Simulation summary

- fluorinated wurtzite ZnO(10-10), with 11.9 F per nm², surface Zn atom (bonded to 2 F and O, and to Cl of the adsorbate; 1.3 Å below the adsorbate-free surface's top heavy atom) beside reacted BCl3 (split into BCl2 (on O) and Cl (on Zn)), coverage 0.75 per nm²: r2SCAN on r2SCAN+rVV10 geometries (remark: the surface is metastable, as it has a lower form; other products may be lower) Bader atomic charge q(Zn) in the electronic ground state 1.41 e, Bader atomic charge q(Zn) in the core-hole final state, hole charge counted 2.01 e